Simulation summary

Calculations on ZrV in Pm3̄m, #221 with r²SCAN yield a spin polarization P of the electric current (P < 0 for minority spin) of 0.00 %, a minimum plasma frequency over all directions of 3.33 eV, a highest Drude plasma frequency along any direction of 3.33 eV, a resistivity–mean free path product of 19.7 10⁻¹⁶ Ω m², a resistivity–mean free path product along the most favorable axis of 19.7 10⁻¹⁶ Ω m² and a (ρλ)_max (worst axis) of 19.7 10⁻¹⁶ Ω m². With Boltzmann equation in the hybrid HSE06, we obtain for Be2PoTe in P-4m2 (temperature: 300) a mean phonon thermal conductivity at 300 K from Boltzmann transport with the HSE06 hybrid functional of 48.79 W m-1 K-1, a κL along the lowest-κ direction at 300 K (HSE06, BTE) of 37.53 W m-1 K-1, a ratio of largest to smallest principal lattice thermal conductivity at 300 K from the phonon Boltzmann equation at the HSE06 level of 1.45, a phonon ⟨Γ/ω⟩ at 300 K (HSE06, BTE) of 0.34 % and a HSE06 BTE fraction of phonon thermal conductivity arising from intermode tunneling at 300 K of 0.11 %. Calculations on beta′-molybdic anhydride in P2₁/c, #14 (wavelength: 355, thickness: 2000, diameter: 50, bias: 3, gap: HSE06, bands: semilocal, permittivity: 178) with AMSET (on r²SCAN's bands) (remark: with an input set by hand) yield a μe in the photodiode of 35.6 cm² V⁻¹ s⁻¹ and a photodiode hole mobility μh of 6.6 cm² V⁻¹ s⁻¹. With r²SCAN, we obtain for InMo₃Se₆ in Amm2, #38 (remark: the magnetic order is undecided) a maximum local magnetic moment of 0.11 Bohr magnetons, a μ0M of 0.01 T, a spin polarization ratio at the Fermi energy (absolute value) of 17 % and a lowest energy among non-FM spin configurations, referenced to FM of 1 meV per magnetic atom. With r²SCAN, we obtain for Li2BeSiS4 in I-4 (temperature: 300) a highest principal lattice thermal conductivity (LTC) at 300 K from an r2SCAN phonon BTE calculation of 17.37 W m-1 K-1, an isotopically pure average lattice thermal conductivity at 300 K (r2SCAN, BTE) of 16.05 W m-1 K-1, a 4-phonon to total scattering rate ratio for heat-carrying modes (phonon BTE, r2SCAN, 300 K) of 7.9 %, a phonon mean free path at 50% cumulative lattice thermal conductivity at 300 K (BTE, r2SCAN) of 82.9 nm, a r2SCAN-BTE κl ∥ a at 300 K of 15.01 W m-1 K-1 and a κL along b at 300 K (r2SCAN, phonon BTE) of 15.01 W m-1 K-1. With r²SCAN, we obtain for LiAlB₄ in P6/mmm, #191 a magnetic moment of 0.00 μ_B/atom. Calculations on ZrI₂ (zirconium(II) iodide) in P6₃/mmc, #194 (temperature: 300) with derived from AMSET without the carriers' screening of phonons (r²SCAN's bands fitted to HSE06's, with spin-orbit coupling), and from the phonons' Boltzmann equation (r²SCAN+D4) yield an n-type zT_max at 600 K with κ_lat extrapolated from 300 K of 0.77. With r²SCAN, we obtain for Mg2HfTiO6 in R3 a ρ_calc of 5.69 g/cm^3, a decomposition energy ΔEd (compound minus competing phases) of 33 meV atom⁻¹ and an E_coh of 6.47 eV per atom. With r²SCAN+rVV10, we obtain for Ag₃TaTe₄ in P4̄3m, #215 a bulk modulus of 22 GPa. With r²SCAN, we obtain for the (111) surface of Li2Cu7NbV2Te12 in Cmm2 a γ_surf of 0.41 J/m². With r²SCAN+rVV10, we obtain for Cs₂CdSiSe₄ in Pca2₁, #29 a bulk modulus of 25 GPa. Calculations on InGeSe₃ in R3̄, #148 (carriers: electrons) with HSE06 with spin-orbit coupling where it matters, over all directions yield an electron effective mass of 0.15 m_0. Calculations on Sr₄Hf₂Ta₉Fe₁₀Sb₁₁S₄ in I4̄m2, #119 with r²SCAN yield a ΔHf of -0.65 eV per atom. Calculations on SrCaTa₃NbSi₈O₂₈ in P1, #1 with r²SCAN yield a ΔHf of -3.07 eV per atom. With r²SCAN, we obtain for Ba₄Mo₆O₁₉(100) in I23, #197 a γ_surf of 0.71 J/m². With r²SCAN+rVV10, we obtain for K₂BaNiV₂O₈ in P3̄m1, #164 a ρ_calc of 4.29 g/cm^3, a decomposition energy ΔEd (compound minus competing phases) of -16 meV atom⁻¹ and an E_coh of 5.53 eV per atom.